Within rev-vdW-DF2, SiF4(ads) → SiF3(ads) + F(ads) over F-precovered (12.3 per nm²) Ru/Si-terminated RuSi(110) of the CsCl type (A = 0.97 nm²) (remark: the layer has a lower arrangement that the search missed; the surface itself rearranges; counts from the reactant's rearranged layer; may include a further rebuilding of the surface) is found to have a TS F···Si distance (bond cleavage) of 1.88 Å, a magnitude of the TS imaginary frequency with the slab atoms held fixed of 151 cm-1, a net Bader charge of the adsorbate at the transition state of -0.45 e and a ZPVE correction to the forward barrier height of -0.04 eV.